First-principles data

With HSE06 ΔSCF on r2SCAN+rVV10 geometries, we obtain for a surface Hf atom (bonded to 6 O, and to N of the adsorbate; 1.5 Å below the adsorbate-free surface's top heavy atom) beside the adsorbed product of the step O-H* + O-Zr(NMe2)3* → (O)2Zr(NMe2)2* + HNMe2 (earlier: Zr(NMe2)4 binds at O-H and loses NMe2 as HNMe2) on hydroxylated monoclinic HfO2(-111), with 2.3 terminal OH and 2.3 bridging OH per nm² (coverage 0.76 per nm²) (remark: its lab check passed, but had no case like this; its calibration, in a metal, may not carry over; the product may have lower forms; less sure for a transition metal in a compound) a Hf 4f7/2 BE (vs. E_vac of the adsorbate-free surface, one-point calibration to experiment) of 21.24 eV.
Calculations on an O atom (bonded to 4 In; 3.13 Å from the defect) (the higher in coupling of 2 such) at interstitial H (charge -1; as a hydroxyl; nearest metals In at 2.5 Å, In at 2.6 Å, In at 2.7 Å, In at 2.9 Å and In at 3.0 Å) in amorphous In2O3 (a-In2O3) with r²SCAN (remark: such values missed their lab check; a learned potential made the glass; it may ionize in a larger cell; metals trap two of the electrons, and in HSE06 such forms are almost never as stable as charge +1) yield a ¹⁷O quadrupole coupling constant (C_Q) of -1.52 MHz and a η (EFG) of 0.80.
With rev-vdW-DF2 with HSE06 band edges, we obtain for Co on Hf's site in HfZrO4 (Cmmm) (with the pure elements as reservoirs) (remark: not checked against measurements) a defect formation enthalpy with the Fermi energy at midgap of 8.38 eV and a most stable charge state with the Fermi level at midgap of -2 e.
Calculations on the aqueous-phase HF attack that cleaves the Hf–O bond of the Hf-silicate model cluster HfF3-OSi(OH)3 (with 3 extra explicit water molecules and 1 M etchant, route where the new group first attaches to the metal) with LC-ωPBE-D3(BJ)/SMD//B3LYP-D4 (remark: this method missed its lab check; the change with temperature is unreliable; the metal has fewer neighbors than in many solids, so may react far more easily than its film; the metal may hold too few waters; ωB97M-V's barriers on metals are below measured ones; forms with a further bridge, which can be much lower, were left out) yield a log10 of the Eyring rate constant per bond (s⁻¹) at 80 °C and 1 M etchant of 7.8.
Calculations on the etch step (*N)2(*NH)Si(OH) + H2O(g) + H2O(g) → (*N)(*NH)Si(OH)2 + *NH + H2O(g) (H2O breaking the Si-N back bond (to *N), with a second H2O as the proton's relay) on β-Si3N4(0001) slab capped with 6.0 OH/nm² and 6.0 NH/nm² (simulation box with 1.50 nm² in-plane area) with RPBE//r2SCAN+rVV10 (remark: r2SCAN+rVV10 missed its lab check on barriers; the surface is metastable, as it has a lower form) yield a barrier height ΔE‡ above the adsorbed pre-reaction complex of 2.39 eV, a barrier height relative to the separated reactants of 1.91 eV and a reverse barrier from an intermediate of 0.73 eV.
Calculations on the aqueous etch step in which H2O, aided by the H2PO4⁻ ion, breaks the Si-O bond of the SiO2 model cluster Si(OSiH3)3-OH (3 additional explicit H₂O, etchant at 1 mol L⁻¹, associative reaction path) with ωB97M-V/SMD//B3LYP-D4 (remark: this method missed its lab check) yield an electronic energy of INT3 (adduct) relative to the separated reactants of -25.8 kJ mol⁻¹, a TS4 electronic energy relative to infinitely separated reactants (Si-O bond scission) of -17.4 kJ mol⁻¹ and a relative electronic energy of the product complex (separated reactants set to zero) of -40.0 kJ mol⁻¹.
With DD-PBE0 on HSE06 geometries, we obtain for C on O's site next to Y on Al's site in alpha-Al2O3 (R-3c) (charge 0, spin 1, about C1 symmetry, nucleus: Al with 5 O at 1.86 to 1.99 Å and 1 C at 1.96 Å, 1.96 Å from the atom with the most spin) a quadrupole coupling constant CQ(²⁷Al) of -8.76 MHz and a spin density integrated over the atom's Voronoi cell of 0.046 electrons.
With RPBE on r2SCAN+rVV10 geometries, we obtain for single Cs atom on free-standing ML 1T-ZrS2 with a top-bottom S vacancy pair at the shortest possible separation (remark: the same calculation in r2SCAN+rVV10 missed its lab check; the empty opening is metastable) an Eb at the lowest-energy site, relative to the free atom (positive = bound) of 2.32 eV, a transition-state energy for penetration relative to the free atom of 0.68 eV, an energy of the lowest-energy site referenced to the adatom on the pristine sheet of 0.35 eV and an energy change from an adatom on the pristine sheet to the transition state for crossing the sheet of 3.35 eV.
Calculations on the reaction SiH3CH3* → SiH2CH3* + H* on Si-terminated NiSi2(111) precovered with 1.7 PF3 per nm² (1.15 nm² cell) with optB88-vdW//rev-vdW-DF2 (remark: the same calculation in rev-vdW-DF2 missed its lab check on clean surfaces' barriers; an adsorbed state may be short-lived) yield a transition-state energy relative to the separately adsorbed products of 1.69 eV.
Calculations on the reaction H2* → 2 H* on Ru(10-15) precovered with 1.2 cymene per nm² (1.69 nm² cell, cymene: p-cymene) with harmonic transition-state theory on optB88-vdW//rev-vdW-DF2 (remark: the same calculation in rev-vdW-DF2 missed its lab check on clean surfaces' barriers) yield a log10 of the site-normalized backward rate constant in s⁻¹ at unit coverages, 300 °C of 4.3 and a decadic logarithm of the reactive sticking coefficient at 300 °C in the absence of blocking by the layer of 0.0.
With binary-encounter-Bethe (BEB) theory on G0W0 levels//ωB97X-D3(BJ), we obtain for gaseous TaCl5(NHMe2) (name: pentachloro(dimethylamine)tantalum) (remark: not checked against measurements) a total electron-impact ionization cross section at 12 eV of 0.608 Å², a total electron-impact ionization cross section at 15 eV of 4.26 Å², a total electron-impact ionization cross section at 20 eV of 11.6 Å², a total electron-impact ionization cross section at 30 eV of 21.4 Å², a total electron-impact ionization cross section at 50 eV of 29.1 Å² and a total electron-impact ionization cross section at 70 eV of 30.4 Å².
Calculations on an N atom (bonded to 2 C and Sn; one of 2 alike) of intact adsorbed Sn(NMe2)4 on bare Cu(111) (coverage 0.67 per nm²) with PBEsol ΔSCF on r2SCAN+rVV10 geometries (remark: not checked against measurements; partly dissociated, with a bond stretched by over 18%; at best metastable, as a reacted form is lower) yield a vacuum-referenced N 1s binding-energy shift (using the adsorbate-free surface work function) relative to N bonded to 2 C and Sn in gaseous Sn(NMe2)4 of -1.23 eV.
With r²SCAN, we obtain for osmium diffusion via vacancies in hafnium carbide HfC (Fm-3m, cubic) (substitutional on the Hf site, paired with V_Hf) a net Bader charge of the Os atom in the transition state of 0.55 e, a local magnetic moment on Os in the transition state of 0 μ_B, a relaxation volume ΔV_rel at the transition state of 0.6 Å³ and a closest Os-C contact in the saddle-point configuration of 2.08 angstrom.
Calculations on a recoil event initiated on the carbon sublattice of SiC (F-43m, cubic) (primary knock-on atom with 4 bonds to Si, given 35.7 eV of kinetic energy along [-0.2 -1 -0.57], 29° from head-on with a bonded neighbor, aimed 0.9 Å wide of the Si atom 1.6 Å ahead, one 184-atom simulation at 0 K) with r2SCAN molecular dynamics yield an instantaneous KE of the primary recoil (t = 24.54 fs) of 2.10 eV, an instantaneous KE of the primary recoil (t = 36.86 fs) of 1.11 eV, an instantaneous KE of the primary recoil (t = 56.19 fs) of 0.60 eV, an instantaneous KE of the primary recoil (t = 80.79 fs) of 0.25 eV, an instantaneous KE of the primary recoil (t = 121.63 fs) of 0.71 eV and an instantaneous KE of the primary recoil (t = 181.05 fs) of 0.24 eV.
With r²SCAN, we obtain for an O vacancy with added F near the interface of amorphous Al2O3 on β-Ga2O3(-201) (a-Al2O3 side of interface 1, d = 1.4 Å) (remark: one site in one model; a lower structure may be missing; not checked against measurements) a binding energy (positive if bound) relative to interstitial F 5.2 Å into the amorphous Al2O3 (Fermi level at the VBM of β-Ga2O3) of 3.85 eV and a binding energy (positive if bound) relative to interstitial F 5.2 Å into the amorphous Al2O3 (Fermi level at mid-gap of β-Ga2O3) of 3.85 eV.
Calculations on the reaction Si-H* + Ga(NMe2)3 → Si-Ga(NMe2)2* + HNMe2 (ligand exchange on a hydrogen-ended surface) on H-terminated Si(100)-(2×1) with one H per dimer atom (simulation box cross-sectional area: 1.18 nm2) with HSE06-D3(BJ)//r2SCAN+rVV10 (remark: its k-points omit Γ, so the gap may be too wide) yield a slab LUMO energy relative to vacuum after the reaction step (any gaseous product removed) of -3.16 eV.